[the Bethe-Salpeter equation (on r²SCAN's bands)] LiDy4MgHfTaO12 (No. 2), gap: G0W0: Bethe-Salpeter binding energy E_b of the first singlet exciton = 0.975 eV, energy of the first bright exciton relative to the lowest singlet exciton = 145 meV, splitting between the lowest singlet and the first non-dark singlet = 50 meV, total oscillator strength per unit volume of the lowest-energy bright exciton = 0.43 per nm³, oscillator strength of the first bright exciton along its strongest polarization direction = 1.3 per nm³, energy of the lowest singlet exciton relative to the lowest triplet = 234.6 meV